With r²SCAN+rVV10, we obtain for In at the coherent interface of Cu(111) with two sheets of h-BN (most stable site, one solute atom per 0.66 nm², matched at 1:1 surface cells, rotated by 0°, BN strained by 0.7% and 0.7%) (remark: an idealized interface, with no sites tried inside the BN) a nearest Cu neighbour distance from the In solute of 2.60 Å, a nearest N neighbour distance from the In solute of 2.92 Å, a nearest B neighbour distance from the In solute of 3.25 Å, an atoms-in-molecules (AIM) charge of the In solute atom of 0.38 e, a Hirshfeld magnetic moment of the In solute of 0.00 μ_B and a Voronoi volume of the In solute of 15.8 Å^3.